formula & space group & case & theory & remark & substitution energy E_sub [eV] \\
\hline
ordered In₀.₂₅Ga₀.₂₅Al₀.₅N & P-42c & Ge-for-In substitution (GeIn), sublattice concentration 1/4 & DFT-r2SCAN & - & 1.5 \\
CaRh₂GaSi & I4mm & As-for-Si substitution (AsSi), sublattice concentration 1/5 & DFT-HSE06 & - & 0.0 \\
CdAs₂ & I4₁22 & Pt-for-As substitution (PtAs), sublattice concentration 1/16 & r2SCAN+D3(BJ)-ATM & - & 1.5 \\
MnAl₆ & Cmcm & Ni-for-Mn substitution (NiMn), sublattice concentration 1/4 & DFT-r2SCAN & - & -0.5 \\
MoIr3 & P63/mmc & Fe substituting for Ir, 1 in 18 & rev-vdW-DF2 & doubtful: it includes the strain energy of another functional's geometry & 0.3 \\
MgO2 & Pa-3 & Li substituting for Mg, 1 in 16 & WC & doubtful: it includes the strain energy of another functional's geometry & 3.1 \\
Nb3Sb2Te5 & I-43m & Pb substituting for Sb, 1 in 8 & PET-OMat-S+D3(BJ) (machine-learned potential) & - & 0.6 \\
Mo3ReS6Te2 & P1 & As substituting for S (site 6 of 6), 1 in 12 & r2SCAN+D3(BJ) & - & 0.8 \\
hexagonal WSi2 & P6222 & As substituting for Si, 1 in 18 & DFT-HSE06 & - & 2.1 \\
Ni₄AuAl₃ & P4/mmm & Zn-for-Al substitution (ZnAl) (site 1 of 3), sublattice concentration 1/12 & DFT (LDA) & doubtful: it includes the strain energy of another functional's geometry & 0.8 \\
cubic ZrV₂O₇ & Pa-3 & W-for-Zr substitution (W(Zr)), sublattice concentration 1/4 & DFT-r2SCAN & doubtful & 4.6 \\
ordered Sn₀.₆Ge₀.₄Se₂ & P-3m1 & Pb-for-Sn substitution (PbSn) (site 2 of 2), sublattice concentration 1/9 & SCAN+rVV10 & doubtful: it includes the strain energy of another functional's geometry & 1.3 \\
TiSi₄TaC₆ & P3m1 & Ge-for-Si substitution (GeSi) (site 1 of 4), sublattice concentration 1/16 & DFT-r2SCAN & - & 1.3 \\
Mg₆YAg₄ & P-6m2 & Li-for-Mg substitution (LiMg) (4-fold site), sublattice concentration 1/18 & DFT (LDA) & doubtful: it includes the strain energy of another functional's geometry & 0.1 \\
HfPd₂Ag & P4/mmm & Ta-for-Hf substitution (TaHf), sublattice concentration 1/8 & DFT-HSE06 & doubtful & 1.7 \\
Sn₂Pt₃S₂Se₈ & P3m1 & Br-for-S substitution (BrS) (next to 3 Pt), sublattice concentration 1/6 & PET-OMat-S (machine-learned potential) & doubtful: it includes the strain energy of another functional's geometry & 0.2 \\